Simulation summary

* Hf4IrAg [P4/mmm], Mössbauer hyperfine parameters of 193Ir: r2SCAN isomer shift (IS) at the Ir site relative to Ir metal 1.34 mm/s
* Y2Cu2SnSi [P-6m2]: r2SCAN bandwidth of hyperbolic dispersion 0.19 eV, mean imaginary part of the interband dielectric function from 800 to 2500 nm 30
* PbLaInCl6 [P-31c]: r2SCAN+rVV10 electron effective mass along the c axis 35 m₀
* γ-P3N5: r2SCAN effective electron mass in the b direction 0.85 m₀, electron mass parallel to the a-axis 0.87 m₀, electron effective mass along the c axis 1.6 m₀
* Sr2Rh4InGe3 [P-4m2]: r2SCAN intraband plasma frequency 3.75 eV, RMS Fermi velocity 4.71 ×10⁵ m/s, ρ_0λ product 17.6 ×10⁻¹⁶ Ω m², minimum plasma frequency 2.99 eV, ω_p,max 4.08 eV, best-axis ρλ 14.4 ×10⁻¹⁶ Ω m²
* Mg3AgZn8 [P3m1]: r2SCAN bandwidth of hyperbolic dispersion 0.00 eV, mean imaginary part of the interband dielectric function from 800 to 2500 nm 56
* AcZnTaO5 [C2/c]: r2SCAN Zn–O nearest-neighbor distance 1.94 Å, Ta–O nearest-neighbor distance 1.96 Å, Ac–O nearest-neighbor distance 2.56 Å
* thortveitite-type Cd2As2O7 [C2/m]: r2SCAN conduction-band effective mass 0.31 m₀
* Sr2NiRhGe2 [Ibam]: r2SCAN+rVV10 EFG tensor eigenvalue V_zz for Sr -3.56 ×10²¹ V/m², strontium electric field gradient (EFG) asymmetry parameter 0.22, absolute value of eQV_zz/h at the strontium nucleus 26.2 MHz, highest ν_NQR(Sr) 4.36 MHz, EFG tensor eigenvalue V_zz for Ni 1.73 ×10²¹ V/m², nickel electric field gradient (EFG) asymmetry parameter 0.94
* SrPtF6 [R-3]: r2SCAN splitting of the top two valence bands 0.00 eV
* SrPtN [P42/mmc]: r2SCAN total DOS at the Fermi energy calculated with SOC 0.29 per eV per atom
* Ca2InOsO6 [P21/c]: r2SCAN average Bader charge of Ca 1.60 e, average Bader charge of In 1.98 e, average Bader charge of Os 2.34 e, average Bader charge of O -1.25 e
* PtAu7 [Fm-3m]: r2SCAN modulus of elasticity in shear 26.9 GPa, Young's modulus of elasticity 76.5 GPa, Poisson's ratio (μ) 0.42, mass per unit volume 19 g/cm³, B 168 GPa, universal anisotropy index A^U 0.79
* KTlRuCl6 [C2]: HSE06 calculated smallest valence-to-conduction band separation at the same k-point 1.67 eV
* Cu2Se [P4212]: r2SCAN volume-specific absorption cross-section σ_abs/V of a small sphere in H₂O (400–700 nm) 8.8 μm²/μm³, volume-specific absorption cross-section σ_abs/V of a small sphere in H₂O (700–1350 nm) 4.3 μm²/μm³
* Er5Si3C [P6_3/mcm]: r2SCAN Re ε_r at 633 nm wavelength 6.6, dielectric loss factor ε″ at 633 nm wavelength 13
* C8H12Cl6N6O2Sn [P-1]: r2SCAN+rVV10 number of electrons in occupied 5s states per Sn atom 1.0, mean energy of the filled tin 5s states measured from the valence band edge -8.19 eV, number of electrons in occupied 5p states per Sn atom 1.1, mean energy of the filled tin 5p states measured from the valence band edge -3.43 eV, number of electrons in occupied 2p states per C atom 2.3, mean energy of the filled carbon 2p states measured from the valence band edge -5.57 eV
* IrPtGe4 [I4_1/amd]: r2SCAN CIELAB lightness L* 77, a* (CIELAB colour) 5, CIE 1976 b* coordinate 4, C* (CIELAB color) 7
* C22H24La2O16 [P-1]: r2SCAN+rVV10 shifted to the HSE06 gap RI at 589 nm (vibration direction 17° from a) 1.57, refractive index at 589 nm for light polarized at 31° to b 1.78, n at 589 nm along the indicatrix axis 29° from the crystallographic c axis 1.80
* (UO2)2(C2O4)(OH)2·2H2O [P-1]: r2SCAN+rVV10 energy above the ground-state hull 43 meV per atom, cohesive energy of the solid 5.33 eV/atom, mass per unit volume 4.61 g/cm³, SOC-corrected formation energy -1.901 eV/atom
* TiV6Mo3 [P2_1/m]: r2SCAN Fermi-level DOS projected onto Ti 3d orbitals (per eV per Ti atom) 1.03, Fermi-level DOS projected onto V 3d orbitals (per eV per V atom) 1.01, Fermi-level DOS projected onto Mo 4d orbitals (per eV per Mo atom) 0.52
* Ba2IrAgZn6 [Fm-3m]: r2SCAN highest ν_NQR(Zn) 11.5 MHz
* TiRhPdCu [Pmmm]: r2SCAN Pd–Cu nearest-neighbor distance 2.60 Å, Ti–Rh nearest-neighbor distance 2.60 Å
* KMgAsI6 [P312]: r2SCAN+rVV10 energy above the ground-state hull 41 meV per atom, cohesive energy of the solid 2.44 eV/atom, mass per unit volume 4.18 g/cm³, SOC-corrected formation energy -0.818 eV/atom